DFT results

- InAsS4 in I-4: DFT-PBEsol elastic Debye temperature 193.3 K
- Ag1 Pt5 in P4/mmm: DFT-HSE06 density of states within about 0.2 eV of the Fermi level 0.900 states/eV per atom